Calculated properties

Crystal & Symmetry & Case & Method & Remark & Result & expt. \\
\hline
tetragonal potassium tetrachloroplatinate & P4/mmm & - & r2SCAN & - & shear modulus (Hill average) 9.15 GPa; Young's modulus (Hill average) 22.98 GPa; elastic constant C11 33.93 GPa; elastic constant C12 6.44 GPa; elastic constant C13 8.66 GPa & - \\
anatase (TiO$_2$) & - & - & r2SCAN0 & - & calculated band gap 4.70 eV & band gap 3.2 eV (anatase, bulk) \\
Ca$_2$P$_2$O$_7$ & C2/m, monoclinic & - & r2SCAN & - & static dielectric constant 7.2 & Ca2P2O7 (α, P21/c): static permittivity 7.8 (ceramic, microwave frequency) \\
RaPbSO$_6$ & P312, trigonal & - & LDA & - & mean electronic relative permittivity 4.220; long-wavelength refractive index (mean over directions) 2.054 & - \\
Ca2AlGaO5 & Cm & - & PBEsol & doubtful & hole mass (harmonic mean over directions) 1.309 m_e & - \\
Hf$_2$FePd$_9$ & P$\bar{3}$m1, trigonal & - & HISS & not the ground state & density of states within about 0.4 eV of the Fermi level 0.152 states/eV per atom; spin polarisation near the Fermi level -5.70 %; largest spin moment on one atom 4.034 μB; energy of mixing from FePd3 and HfPd3 in the Pm-3m structure -26.37 meV/atom & - \\
KHSe & R3m, rhombohedral & - & PBEsol & without LO-TO splitting & highest zone-center phonon 2264 cm⁻¹ & - \\
Y$_3$SbS$_2$ & Immm, orthorhombic & - & HSE06 & - & lowest optical phonon at the zone centre (negative if imaginary) 71.69 cm⁻¹ & - \\
ordered Cd$_{0.25}$Hg$_{0.5}$Zn$_{0.25}$S & R3m, rhombohedral & - & HISS+SOC & - & calculated band gap 1.65 eV & - \\
ordered CsNa$_{0.5}$Li$_{0.5}$MnTe$_2$ & C222, orthorhombic & - & r2SCAN & not the ground state & hole mass (harmonic mean over directions) 0.625 m_e; highest zone-centre vibration of the computed cell 331.4 cm⁻¹; largest spin moment on one atom 4.603 μB; energy of mixing from CsLiMnTe2 and CsNaMnTe2 in the I-4m2 structure -2.943 meV/atom & - \\
HfTeSe & C2/m & - & rev-vdW-DF2 & - & density of states within about 0.2 eV of the Fermi level 0.144 states/eV per atom & - \\
Ag$_3$SO$_4$F & P$\bar{4}$3m, cubic & at a pressure of 4 GPa & r2SCAN & without LO-TO splitting & highest zone-center phonon 1076 cm⁻¹ & - \\